Relaxed structures from a DFT study of these cases:
- an O vacancy near the interface of amorphous Al2O3 on amorphous InGa3Zn2O8
- an O vacancy with added H near the interface of amorphous Al2O3 on amorphous InGa3Zn2O8

They can include metastable forms and reference structures, such as a clean host or a free molecule. Learned potentials proposed many of the starting structures, and made any amorphous part.

A periodic cell (Al52Ga30HIn10O157Zn20, charge +3), relaxed in r2SCAN:
270
Lattice="11 0 0 0 11 0 0 0 25.3497" pbc="T T T"
O 7.883 9.363 0.231
Ga 8.36 4.017 0.325
O 0.319 9.913 0.29
In 2.541 3.904 0.466
Zn 7.573 0.316 0.646
Zn 3.673 0.689 0.74
O 5.597 7.138 0.699
Ga 9.611 9.107 0.941
Ga 5.546 5.208 0.995
Ga 3.457 7.325 1.02
O 5.869 3.21 1.218
O 3.693 5.452 1.217
O 8.992 5.545 1.162
O 1.546 7.747 1.231
In 0.041 6.217 1.304
O 9.015 2.878 1.615
O 3.05 2.299 1.69
Zn 10.951 2.888 1.722
O 3.338 10.075 1.703
O 0.403 1.019 1.791
Zn 1.484 9.704 1.913
O 6.295 0.371 2.144
O 9.014 10.585 2.109
O 0.844 4.467 2.315
O 9.891 7.824 2.338
Ga 6.071 2.102 2.636
O 6.048 5.5 2.816
Zn 8.345 6.431 2.809
O 3.971 7.808 2.783
O 7.269 8.018 3.031
Ga 10.301 0.389 3.167
Zn 8.735 3.671 3.323
Ga 5.659 7.277 3.336
Ga 3.9 9.849 3.423
In 7.312 10.029 3.422
Ga 2.86 2.02 3.464
O 0.406 9.854 3.591
O 0.958 6.712 3.844
O 7.306 2.47 3.949
O 4.677 2.555 3.876
Zn 4.795 4.59 3.92
Ga 10.749 8.097 3.956
O 2.93 0.343 4.101
Ga 1.296 4.812 4.077
O 10.012 1.895 4.26
O 8.751 5.255 4.33
Zn 2.804 7.136 4.294
O 5.462 9.771 4.378
O 1.78 2.95 4.577
O 3.127 5.224 4.703
O 8.681 10.706 4.892
O 2.983 8.903 5.008
Zn 1.663 10.365 5.085
Ga 8.321 1.539 5.218
O 5.236 7.211 5.161
Ga 5.472 2.46 5.59
O 5.894 4.265 5.65
O 10.07 8.012 5.626
Zn 10.714 2.91 5.83
O 0.525 4.698 5.811
Ga 4.659 8.842 5.931
O 6.664 1.175 6.125
In 7.801 4.989 6.21
Zn 4.791 5.881 6.416
O 8.771 2.874 6.525
In 2.45 3.866 6.519
Zn 10.733 6.316 6.548
In 9.098 9.572 6.642
O 0.613 10.311 6.637
O 4.034 2.421 6.765
O 4.519 10.434 6.955
O 7.057 9.163 7.139
Ga 6.293 10.814 7.338
O 0.953 2.448 7.389
O 1.334 7.011 7.441
O 9.165 5.802 7.496
Ga 0.896 8.735 7.649
Zn 1.573 0.601 7.655
O 6.313 5.995 7.676
O 4.216 8.003 7.718
O 3.651 5.07 7.768
O 8.823 0.22 8.045
O 10.163 8.857 8.364
Ga 4.413 1.888 8.482
In 7.991 2.16 8.476
Ga 3.85 9.747 8.611
O 6.083 1.116 8.701
Zn 2.862 6.711 8.668
In 6.168 7.837 8.698
O 3.106 0.695 8.879
Ga 5.392 4.803 8.911
O 2.053 9.415 8.865
O 7.077 3.946 9.05
Ga 0.324 2.645 9.13
Zn 8.758 5.011 9.163
O 0.223 0.822 9.63
O 9.647 3.212 9.573
O 5.415 9.637 9.63
O 4.455 3.269 9.704
O 1.514 3.856 9.834
Ga 9.552 7.91 9.754
Ga 9.565 10.927 9.763
O 4.806 6.283 9.955
O 7.767 7.621 9.972
Zn 1.819 10.917 10.275
O 9.939 6.219 10.385
Zn 6.306 0.145 10.53
O 8.192 0.993 10.51
O 1.94 6.853 10.65
Ga 3.002 3.274 10.813
O 9.903 9.425 10.918
In 0.655 5.303 11.123
O 2.785 9.704 11.349
O 2.416 1.664 11.497
Zn 8.04 6.423 11.453
In 9.096 2.691 11.664
Ga 4.381 6.252 11.718
Ga 2.088 8.171 11.948
O 5.244 0.826 12.008
O 8.074 4.535 11.957
O 3.232 4.699 12.027
O 10.915 3.764 12.314
Zn 3.613 0.012 12.462
O 6.123 6.423 12.502
O 10.322 1.146 12.627
Ga 9.86 9.004 12.723
Ga 1.112 1.412 12.795
O 3.592 7.479 12.874
O 8.54 7.701 12.945
Al 6.836 4.838 13.14
O 0.526 8.063 13.084
Ga 6.098 1.832 13.236
O 5.597 3.592 13.169
O 7.906 1.867 13.291
O 1.929 10.933 13.541
H 9.748 5.763 13.611
Ga 6.849 8.076 13.63
Zn 3.814 4.035 13.712
O 6.661 9.89 13.723
O 10.614 5.59 14.014
O 1.482 2.655 14.055
Al 0.132 3.833 14.15
Ga 9.242 0.976 14.215
O 9.719 10.085 14.2
Al 0.488 7.041 14.59
O 7.32 5.341 14.693
Al 3.8 7.48 14.673
O 5.631 1.384 15.034
O 4.269 5.688 15.019
O 9.969 2.688 15.081
O 2.115 6.755 15.099
O 5.749 7.6 15.065
O 3.276 9.214 15.135
Al 1.958 10.471 15.205
Al 6.543 10.806 15.195
O 3.466 3.393 15.525
O 1.111 4.324 15.714
Al 5.982 5.707 15.74
O 8.181 0.338 15.832
Al 1.858 2.634 15.832
O 10.354 7.541 15.8
Al 9.836 9.271 15.803
Al 2.692 5.209 15.852
O 2.276 0.962 16.1
O 0.53 9.898 16.138
Al 4.915 2.606 16.172
O 8.213 8.517 16.15
O 5.706 9.886 16.42
Al 9.345 3.454 16.544
Al 8.859 6.819 16.61
O 5.742 4.124 16.678
Al 4.07 9.383 16.712
O 9.203 5.123 16.781
Al 6.493 8.303 16.762
O 6.937 6.534 17.078
O 7.849 2.688 17.166
O 4.331 7.722 17.173
Al 8.017 0.98 17.496
O 4.375 1.812 17.615
O 2.814 5.369 17.602
O 2.912 10.172 17.667
O 1.626 2.674 17.774
Al 1.141 9.644 17.859
Al 2.746 0.984 17.972
Al 6.812 3.823 18.04
O 10.162 3.286 18.14
O 1.564 7.921 18.118
Al 3.086 7.038 18.201
O 6.573 0.492 18.304
Al 1.538 4.4 18.41
O 10.439 9.14 18.438
O 9.465 0.708 18.468
O 9.146 6.908 18.53
O 6.89 8.568 18.509
O 1.031 0.308 18.637
Al 10.989 1.822 18.641
O 0.29 5.626 18.555
Al 9.596 4.988 18.782
Al 7.326 6.83 18.876
Al 10.967 7.405 18.884
O 7.706 4.919 19.072
Al 5.197 1.575 19.221
Al 6.487 10.085 19.442
O 5.889 3.266 19.469
Al 9.548 10.223 19.506
O 3.495 0.919 19.724
O 4.867 9.436 19.83
O 3.556 6.842 19.864
O 6.03 6.454 20.027
O 2.081 4.262 20.128
O 0.562 1.975 20.31
O 8.029 10.036 20.335
Al 1.055 0.205 20.549
O 5.967 0.767 20.607
Al 6.16 4.763 20.575
O 9.867 4.816 20.584
O 0.258 7.456 20.637
O 2.096 9.719 20.565
Al 5.035 7.849 20.719
Al 3.744 10.42 20.75
Al 3.073 5.537 20.918
O 10.486 10.478 20.923
Al 1.444 3.067 21.306
O 4.496 4.582 21.409
Al 0.126 5.846 21.527
Al 1.785 8.162 21.575
O 6.406 8.414 21.717
Al 6.866 1.512 21.886
O 3.665 8.272 21.925
O 8.455 2.363 22.046
O 7.281 4.899 22.011
O 1.876 6.274 21.972
Al 7.685 9.502 22.009
Al 8.995 4.311 22.086
O 1.175 0.446 22.319
O 2.804 2.515 22.328
O 0.447 4.016 22.378
O 4.018 10.96 22.488
Al 4.28 3.414 22.728
Al 10.726 10.25 22.705
O 5.798 2.534 22.848
O 9.831 6.006 22.775
O 9.213 9.078 22.812
O 7.031 10.984 22.852
Al 2.624 0.883 23.112
O 0.905 8.855 23.057
Al 6.655 5.788 23.448
O 5.053 6.341 23.351
Al 4.28 7.867 23.515
Al 9.337 7.47 23.606
Al 5.406 10.732 23.61
Al 8.968 1.893 23.703
O 10.154 0.602 23.972
O 9.389 3.695 23.99
Al 0.169 4.037 24.099
O 7.66 7.11 24.072
O 5.423 9.09 24.217
O 4.17 3.51 24.474
O 2.948 7.957 24.646
O 2.229 0.576 24.754
Al 5.83 2.615 24.791
O 6.741 4.6 24.825
Al 1.15 8.388 24.809
O 5.201 0.892 24.904
O 7.635 1.93 24.861
O 1.022 5.238 25.007
O 10.381 7.699 25.012
O 0.647 2.652 25.098
Al 6.666 8.183 25.124
Al 0.541 0.779 25.308

A periodic cell (Al52Ga30In10O157Zn20, charge +2), relaxed in HSE06:
269
Lattice="11 0 0 0 11 0 0 0 25.3497" pbc="T T T"
O 7.89 9.336 0.23
Ga 8.375 4.05 0.318
O 0.315 9.899 0.289
In 2.552 3.889 0.447
Zn 7.567 0.284 0.645
Zn 3.652 0.683 0.734
O 5.603 7.129 0.677
Ga 9.611 9.084 0.949
Ga 5.544 5.201 0.98
Ga 3.462 7.314 0.999
O 5.859 3.187 1.208
O 3.694 5.445 1.169
O 9.005 5.567 1.151
O 1.548 7.733 1.204
In 0.049 6.211 1.299
O 9.023 2.901 1.591
O 3.026 2.299 1.695
Zn 10.962 2.887 1.69
O 3.323 10.095 1.741
O 0.381 1.012 1.767
Zn 1.478 9.68 1.914
O 9.015 10.555 2.125
O 6.308 0.349 2.151
O 0.819 4.471 2.324
O 9.91 7.814 2.346
Ga 6.076 2.082 2.63
O 6.026 5.497 2.795
Zn 8.352 6.419 2.82
O 3.975 7.804 2.751
O 7.268 8.006 3.032
Ga 10.31 0.379 3.155
Zn 8.741 3.61 3.336
Ga 5.653 7.275 3.319
In 7.314 10.009 3.437
Ga 2.869 2.018 3.477
Ga 3.897 9.861 3.452
O 0.409 9.85 3.604
O 0.98 6.722 3.83
O 7.317 2.41 3.94
O 4.691 2.535 3.874
Zn 4.813 4.573 3.934
Ga 10.759 8.087 3.974
O 2.929 0.349 4.128
Ga 1.302 4.818 4.075
O 10.009 1.854 4.274
O 8.722 5.213 4.316
Zn 2.83 7.127 4.28
O 5.466 9.744 4.382
O 1.789 2.954 4.578
O 3.132 5.212 4.683
O 8.65 10.657 4.934
O 2.996 8.899 4.999
O 5.202 7.199 5.135
Zn 1.668 10.35 5.116
Ga 8.312 1.488 5.232
Ga 5.465 2.434 5.604
O 5.909 4.236 5.64
O 10.06 7.992 5.631
O 0.531 4.708 5.793
Zn 10.675 2.944 5.87
Ga 4.655 8.819 5.952
O 6.648 1.144 6.136
In 7.815 4.934 6.205
Zn 4.828 5.88 6.423
O 8.754 2.824 6.513
In 2.439 3.859 6.512
Zn 10.741 6.309 6.622
In 9.102 9.533 6.686
O 0.652 10.298 6.691
O 4.027 2.42 6.766
O 4.545 10.396 6.982
O 7.091 9.133 7.232
Ga 6.31 10.781 7.367
O 0.919 2.535 7.455
O 9.203 5.631 7.504
O 1.357 7.016 7.467
Zn 1.443 0.67 7.747
O 3.644 5.063 7.736
O 6.333 5.985 7.673
O 4.255 7.984 7.729
Ga 0.924 8.735 7.717
O 8.833 0.21 8.066
O 10.171 8.769 8.363
Ga 4.394 1.851 8.476
In 7.981 2.157 8.491
Ga 3.866 9.712 8.639
O 6.06 1.078 8.714
Zn 2.883 6.715 8.7
In 6.205 7.769 8.79
O 3.093 0.65 8.85
O 6.933 3.87 8.948
Ga 5.3 4.773 8.888
O 2.08 9.352 8.958
Ga 0.238 2.793 9.193
Zn 8.39 5.184 9.176
O 0.21 0.893 9.613
O 9.529 3.268 9.577
O 4.359 3.243 9.678
O 5.451 9.576 9.665
Ga 9.605 7.883 9.812
Ga 9.55 10.994 9.8
O 1.445 3.95 9.932
O 4.802 6.255 9.937
O 7.923 7.128 9.86
Zn 1.84 10.98 10.297
O 8.152 1.025 10.508
Zn 6.26 0.156 10.568
O 10.27 6.434 10.694
Ga 2.942 3.273 10.812
O 2.245 6.856 10.816
O 9.779 9.467 10.901
O 2.828 9.794 11.387
O 2.341 1.683 11.499
In 0.823 5.329 11.476
In 9.041 2.695 11.675
Ga 4.149 6.348 11.662
Zn 8.619 6.32 11.76
O 7.968 4.542 11.865
O 5.211 0.897 12.015
O 3.144 4.679 12.048
Ga 2.124 8.293 12.026
O 10.86 3.54 12.315
Zn 3.566 0.127 12.534
O 5.953 6.521 12.476
O 10.258 1.026 12.622
Ga 9.846 9.094 12.73
Ga 1.005 1.512 12.797
O 8.471 7.84 12.913
Al 6.715 4.96 13.015
O 3.539 7.535 13.004
O 5.539 3.652 13.117
O 0.553 8.247 13.102
Ga 6.069 1.915 13.231
O 7.872 1.882 13.287
Ga 6.695 8.058 13.491
O 1.879 0.035 13.568
O 0.336 5.582 13.575
Zn 3.787 4.091 13.746
O 6.552 9.879 13.689
O 1.522 2.711 14.071
Al 0.182 3.891 14.118
Ga 9.205 0.994 14.223
O 9.684 10.1 14.25
Al 0.595 7.029 14.475
O 7.261 5.382 14.582
Al 3.797 7.52 14.792
O 5.565 1.413 15.004
O 9.996 2.704 15.07
O 4.241 5.7 15.051
O 5.758 7.621 15.081
O 3.301 9.307 15.145
Al 6.481 10.826 15.139
Al 1.94 10.493 15.2
O 2.132 6.86 15.279
O 3.441 3.42 15.569
O 10.325 7.422 15.611
Al 5.98 5.722 15.691
Al 9.9 9.171 15.745
O 8.085 0.405 15.782
O 1.076 4.322 15.826
Al 1.839 2.651 15.853
Al 2.656 5.243 15.896
O 2.218 0.969 16.134
O 0.552 9.823 16.141
Al 4.892 2.626 16.173
O 8.292 8.527 16.216
O 5.724 9.9 16.419
Al 9.388 3.442 16.543
O 5.77 4.121 16.644
Al 8.871 6.793 16.561
Al 6.552 8.324 16.704
Al 4.08 9.421 16.725
O 9.194 5.104 16.766
O 6.955 6.535 17.034
O 4.261 7.731 17.115
O 7.887 2.695 17.181
Al 8.003 0.977 17.461
O 4.373 1.808 17.611
O 2.808 5.36 17.646
O 2.917 10.182 17.7
O 1.626 2.65 17.818
Al 1.147 9.633 17.868
Al 2.735 0.992 17.98
Al 6.828 3.829 18.01
O 10.193 3.298 18.15
Al 3.066 7.041 18.19
O 1.554 7.922 18.169
O 6.576 0.498 18.308
O 9.461 0.706 18.435
Al 1.5 4.391 18.389
O 9.145 6.901 18.508
O 6.861 8.556 18.48
O 10.447 9.131 18.459
Al 10.996 1.817 18.645
O 0.277 5.636 18.576
O 1.017 0.292 18.654
Al 9.588 4.998 18.775
Al 7.321 6.828 18.831
Al 10.956 7.409 18.907
O 7.703 4.926 19.056
Al 5.205 1.581 19.209
O 5.896 3.276 19.441
Al 6.487 10.075 19.411
Al 9.548 10.233 19.487
O 3.499 0.93 19.725
O 3.572 6.845 19.848
O 4.872 9.443 19.833
O 6.041 6.457 20.01
O 2.061 4.262 20.12
O 0.554 1.963 20.321
O 8.024 10.02 20.308
Al 6.164 4.766 20.549
Al 1.042 0.195 20.552
O 5.965 0.788 20.604
O 9.854 4.813 20.584
O 2.098 9.722 20.581
O 0.243 7.455 20.659
Al 5.035 7.846 20.702
Al 3.744 10.432 20.735
Al 3.072 5.532 20.886
O 10.467 10.484 20.922
Al 1.443 3.066 21.293
O 4.495 4.574 21.393
Al 0.126 5.832 21.517
Al 1.786 8.153 21.572
O 6.399 8.406 21.711
Al 6.865 1.511 21.885
O 1.879 6.264 21.949
O 3.665 8.254 21.917
O 7.275 4.889 22.002
Al 7.678 9.494 21.984
O 8.451 2.36 22.053
Al 8.991 4.308 22.081
O 1.163 0.434 22.321
O 2.799 2.51 22.323
O 0.445 4.009 22.371
O 4.011 10.956 22.478
Al 4.281 3.406 22.713
Al 10.717 10.239 22.697
O 9.835 5.992 22.776
O 9.204 9.068 22.797
O 7.024 10.972 22.832
O 5.796 2.526 22.85
Al 2.616 0.874 23.1
O 0.898 8.847 23.053
Al 6.654 5.777 23.439
O 5.055 6.331 23.353
Al 4.287 7.859 23.502
Al 9.341 7.464 23.593
Al 5.402 10.724 23.591
Al 8.961 1.885 23.707
O 10.145 0.59 23.968
O 9.386 3.686 23.991
Al 0.168 4.022 24.087
O 7.664 7.099 24.052
O 5.428 9.084 24.203
O 4.168 3.492 24.46
O 2.955 7.964 24.635
O 2.221 0.565 24.741
Al 5.829 2.588 24.786
O 6.749 4.6 24.829
Al 1.148 8.384 24.801
O 5.186 0.872 24.894
O 7.625 1.894 24.851
O 1.021 5.205 25.014
O 10.381 7.693 25.002
O 0.647 2.635 25.076
Al 6.67 8.169 25.102
Al 0.533 0.764 25.292

A periodic cell (Al52Ga30In10O158Zn20), relaxed in r2SCAN:
270
Lattice="11 0 0 0 11 0 0 0 25.3497" pbc="T T T"
O 7.874 9.33 0.242
Ga 8.362 4.004 0.329
O 0.318 9.896 0.314
In 2.546 3.878 0.437
Zn 7.54 0.272 0.631
Zn 3.646 0.667 0.716
O 5.626 7.142 0.766
Ga 9.605 9.083 0.95
Ga 5.548 5.2 0.978
Ga 3.448 7.311 1.022
O 5.835 3.175 1.204
O 3.693 5.438 1.187
O 8.983 5.536 1.169
O 1.538 7.729 1.23
In 0.031 6.2 1.3
O 9.008 2.865 1.622
O 3.025 2.277 1.689
Zn 10.952 2.872 1.725
O 3.319 10.08 1.73
O 0.384 0.997 1.796
Zn 1.47 9.681 1.938
O 6.289 0.328 2.146
O 9.007 10.552 2.128
O 0.814 4.46 2.337
O 9.894 7.802 2.354
Ga 6.064 2.066 2.619
O 6.028 5.471 2.815
Zn 8.343 6.399 2.833
O 3.948 7.797 2.788
O 7.273 7.984 3.101
Ga 10.297 0.364 3.184
Ga 5.641 7.256 3.322
Zn 8.738 3.616 3.352
Ga 2.848 1.997 3.47
Ga 3.877 9.838 3.455
In 7.309 10.005 3.452
O 0.404 9.832 3.622
O 7.303 2.4 3.943
O 4.676 2.51 3.868
Zn 4.798 4.546 3.929
O 0.975 6.707 3.867
Ga 10.744 8.071 3.984
O 2.889 0.324 4.126
Ga 1.294 4.798 4.094
O 10.012 1.87 4.281
O 8.735 5.21 4.336
Zn 2.82 7.121 4.347
O 5.449 9.759 4.392
O 1.776 2.933 4.583
O 3.13 5.196 4.688
O 8.701 10.661 4.915
O 2.983 8.902 5.041
Ga 8.318 1.488 5.237
O 5.18 7.203 5.155
Zn 1.643 10.345 5.154
Ga 5.494 2.408 5.58
O 5.914 4.218 5.636
O 10.042 7.97 5.64
O 0.536 4.683 5.828
Zn 10.698 2.907 5.894
Ga 4.662 8.84 5.977
O 6.663 1.103 6.123
In 7.808 4.967 6.247
Zn 4.802 5.845 6.405
O 8.762 2.832 6.516
In 2.447 3.836 6.547
Zn 10.763 6.309 6.618
O 4.043 2.402 6.736
In 9.127 9.543 6.698
O 0.569 10.276 6.692
O 4.548 10.434 6.992
O 7.088 9.134 7.185
O 1.388 7.028 7.437
Ga 6.323 10.784 7.43
O 0.956 2.446 7.452
O 9.219 5.687 7.501
O 6.321 5.993 7.632
O 3.655 5.066 7.744
Zn 1.486 0.567 7.789
O 4.234 8.028 7.78
Ga 0.881 8.712 7.757
O 8.842 0.218 8.094
O 10.135 8.769 8.424
Ga 4.436 1.898 8.456
In 8.041 2.205 8.504
O 6.125 1.168 8.706
Zn 2.905 6.683 8.719
Ga 3.864 9.765 8.667
In 6.192 7.797 8.774
O 3.145 0.709 8.893
Ga 5.448 4.809 8.932
O 2.034 9.499 8.906
O 7.132 3.992 9.073
Ga 0.378 2.735 9.229
Zn 8.781 5.133 9.284
O 9.657 3.215 9.543
O 5.522 9.707 9.59
O 0.261 0.86 9.7
O 4.502 3.278 9.661
O 1.627 3.947 9.825
Ga 9.583 10.954 9.809
O 4.859 6.285 9.936
O 7.815 7.26 9.936
Ga 9.534 7.877 9.898
Zn 1.921 0.017 10.375
O 10.12 6.219 10.361
Zn 6.289 0.24 10.578
O 8.198 1.021 10.561
O 2.167 6.901 10.646
Ga 3.091 3.327 10.832
O 9.818 9.464 10.938
In 0.774 5.378 11.223
O 3.033 9.784 11.313
O 2.438 1.733 11.501
In 9.148 2.627 11.681
Zn 7.827 6.32 11.736
Ga 4.404 6.372 11.737
Ga 2.212 8.289 11.913
O 5.281 1.053 12.024
O 3.532 4.665 12.037
O 0.003 3.53 12.077
O 8.191 4.478 12.138
O 6.057 6.921 12.355
Zn 3.657 0.165 12.539
Ga 1.029 1.544 12.747
O 10.254 1.054 12.761
Ga 9.85 9.098 12.787
O 8.472 7.872 12.898
O 3.495 7.454 12.993
O 0.629 8.319 12.976
O 0.663 5.63 13.308
Ga 6.168 1.893 13.361
O 1.915 0.028 13.456
Ga 6.711 8.239 13.515
O 8.008 2.111 13.587
O 5.991 3.697 13.682
O 6.543 10.044 13.725
Al 7.819 4.131 13.839
Zn 4.127 4.191 13.775
Al 0.138 4.06 13.896
O 1.296 2.726 14.059
Al 0.711 7.054 14.278
O 9.704 10.055 14.346
Ga 9.421 0.979 14.537
O 9.498 3.983 14.605
O 7.505 5.632 14.801
Al 3.778 7.492 14.834
O 5.488 1.361 15.047
O 4.244 5.699 15.075
O 5.76 7.638 15.063
O 3.329 9.308 15.071
Al 1.948 10.459 15.102
O 2.11 6.812 15.271
O 10.295 7.298 15.256
Al 6.458 10.856 15.259
O 3.282 3.42 15.463
Al 5.938 5.75 15.715
Al 1.446 2.506 15.827
O 0.858 4.309 15.83
Al 8.745 6.494 15.823
Al 9.932 9.002 15.786
O 8.061 0.38 15.858
O 10.472 1.923 15.926
Al 2.547 5.128 15.854
O 2.231 0.919 16.036
O 0.626 9.658 16.047
Al 4.753 2.66 16.108
O 8.287 8.283 16.081
Al 9.74 3.611 16.431
O 5.783 4.076 16.546
O 5.718 9.843 16.472
Al 6.593 8.27 16.706
Al 4.053 9.391 16.694
O 9.214 5.259 16.96
O 4.09 7.682 17.009
O 8.091 2.854 17.121
O 6.733 6.496 17.155
Al 8.079 1.142 17.452
O 4.335 1.82 17.556
O 2.649 5.301 17.605
O 2.926 10.179 17.681
O 1.62 2.579 17.758
Al 1.14 9.631 17.792
Al 2.717 1.002 17.896
Al 6.898 3.887 17.911
Al 2.932 6.982 18.135
O 10.418 3.493 18.209
O 1.482 7.966 18.232
O 6.609 0.616 18.264
O 10.327 9.164 18.285
Al 1.271 4.344 18.357
O 6.931 8.627 18.438
O 9.433 0.798 18.531
Al 10.993 1.822 18.537
O 0.986 0.247 18.6
O 0.267 5.765 18.704
Al 9.551 5.139 18.852
Al 7.357 6.88 18.856
Al 10.851 7.488 18.994
Al 5.187 1.652 19.137
O 7.676 4.911 19.113
O 9.102 6.955 19.062
O 5.878 3.319 19.333
Al 6.495 10.144 19.319
Al 9.506 10.249 19.44
O 3.481 0.97 19.669
O 3.544 6.831 19.777
O 4.911 9.467 19.829
O 6.04 6.507 20.019
O 2.016 4.213 20.069
O 0.543 1.923 20.261
O 7.983 10.076 20.311
Al 1.031 0.178 20.496
Al 6.21 4.79 20.46
O 5.905 0.842 20.569
O 9.876 4.763 20.633
O 2.151 9.752 20.604
O 0.246 7.556 20.739
Al 5.018 7.853 20.679
Al 3.779 10.512 20.676
Al 3.046 5.489 20.789
O 10.479 10.397 20.866
Al 1.411 3.033 21.252
O 4.502 4.587 21.355
Al 0.115 5.859 21.482
Al 1.808 8.157 21.562
O 6.356 8.386 21.781
Al 6.839 1.507 21.858
O 1.876 6.219 21.899
O 3.665 8.176 21.918
O 7.273 4.88 21.996
Al 7.651 9.48 21.959
O 8.435 2.338 22.058
Al 8.99 4.284 22.087
O 1.117 0.441 22.295
O 2.8 2.486 22.282
O 0.449 3.934 22.396
O 4.001 10.942 22.467
Al 4.267 3.414 22.671
Al 10.714 10.216 22.655
O 5.786 2.526 22.849
O 9.861 5.979 22.804
O 9.184 9.065 22.792
O 6.994 10.968 22.815
Al 2.587 0.861 23.064
O 0.918 8.859 23.073
Al 6.657 5.757 23.429
O 5.05 6.29 23.483
Al 4.285 7.827 23.503
Al 9.336 7.457 23.585
Al 5.383 10.699 23.584
Al 8.948 1.862 23.704
O 10.133 0.571 23.982
O 9.375 3.664 24.01
Al 0.16 4.012 24.089
O 7.664 7.079 24.072
O 5.402 9.069 24.236
O 4.147 3.48 24.439
O 2.21 0.562 24.724
O 2.951 7.947 24.651
Al 5.808 2.585 24.767
O 6.746 4.579 24.834
Al 1.148 8.386 24.808
O 5.187 0.856 24.896
O 7.616 1.89 24.865
O 1.011 5.209 25.017
O 10.369 7.696 25.011
O 0.634 2.633 25.115
Al 6.659 8.152 25.11
Al 0.524 0.757 25.299
